Calculated properties

r2SCAN meta-GGA predicts that Sr<sub>2</sub>MgTe<sub>3</sub> (P-3m1) (P3m1-type order, 33% pairs of dissimilar atoms) has an energy measured from that of the P-3m1 ordering with an unlike-pair fraction of 33% of -0.001 meV/atom.
HSEsol gives Sn<sub>3</sub>S<sub>2</sub>Se<sub>4</sub> (P-3m1) (P-3m1-type order, 17% pairs of dissimilar atoms) (remark: doubtful: it includes the strain energy of another functional's geometry) an energy measured from that of the P-3m1 ordering with an unlike-pair fraction of 33% of -0.143 meV/atom.
TPSS gives Pb3S2Te (P-3m1) (P3m1 order with 33% unlike pairs) (remark: doubtful: it includes the strain energy of another functional's geometry) an energy measured from that of the P-3m1 ordering with an unlike-pair fraction of 33% of 0.060 meV/atom.
TPSS gives Al<sub>3</sub>SbAs<sub>2</sub> (P-3m1) (P3m1-type order, 33% pairs of dissimilar atoms) (remark: doubtful: it includes the strain energy of another functional's geometry) an energy measured from that of the P-3m1 ordering with an unlike-pair fraction of 33% of 2.979 meV/atom.